DFT results

Ti$_6$GaSb (titanium gallium antimonide) in Amm2 by DFT (r2SCAN) -> magnetic moment per atom 0.00 Bohr magnetons per atom
Sr$_7$AgRu$_8$F$_{48}$ (strontium silver ruthenium fluoride) in P$\bar{1}$ by DFT (r2SCAN) (remark: the magnetic order is undecided) -> magnetic moment per atom 0.27 Bohr magnetons per atom